amorphous Al2O3 (7.2 OH per nm²) that has undergone O-H* + MoOF4 → O-MoOF3* + HF, H2 adsorbed, 1.11 nm² cell by transition-state theory on HSE06-D3(BJ)//r2SCAN+rVV10 (remark: not checked against measurements; one patch of a glass that a learned potential made; the slab has a lower form) -> decadic logarithm of the molecular desorption rate constant in s⁻¹ at 250 °C 13.0, decadic logarithm of the molecular desorption rate constant in s⁻¹ at 350 °C 13.0, decadic logarithm of the molecular desorption rate constant in s⁻¹ at 450 °C 13.0
clean W(110) surface, SiH3(NSi2H6) adsorbed on a full inhibitor layer of butanethiol (bound by BuSH → C4H9S* + ½ H2; 6.1 per nm²), less one molecule per cell,, 1.48 nm² cell by transition-state theory on rev-vdW-DF2//r2SCAN+rVV10 (remark: not checked against measurements; its electronic state is in doubt; the reference layer relaxed to a lower form; with estimated vibrations) -> decadic logarithm of the molecular desorption rate constant in s⁻¹ at 150 °C 12.8
hydroxylated m-HfO2(-111) (2.3 terminal OH/nm², 2.3 bridging OH/nm²), bis(ethylcyclopentadienyl)ruthenium adsorbed on a full inhibitor layer of (dimethylamino)trimethylsilane (bound by SiMe3(NMe2) + H* → SiC3H9* + C2H7N; 3.1 per nm²), 1.31 nm² cell by transition-state theory on rev-vdW-DF2//r2SCAN+rVV10 (remark: not checked against measurements; crowded by its periodic images; with estimated vibrations) -> decadic logarithm of the molecular desorption rate constant in s⁻¹ at 150 °C 12.8
clean (100) surface of TiN, (ethylcyclopentadienyl)(pyrrolyl)ruthenium adsorbed on a full inhibitor layer of butanethiol (bound by BuSH → C4H9S* + ½ H2; 5.6 per nm²), less one molecule per cell,, 1.78 nm² cell by transition-state theory on optB88-vdW//r2SCAN+rVV10 (remark: not checked against measurements; the reference layer relaxed to a lower form; with estimated vibrations) -> decadic logarithm of the molecular desorption rate constant in s⁻¹ at 150 °C 10.7, decadic logarithm of the molecular desorption rate constant in s⁻¹ at 250 °C 12.1, decadic logarithm of the molecular desorption rate constant in s⁻¹ at 350 °C 13.0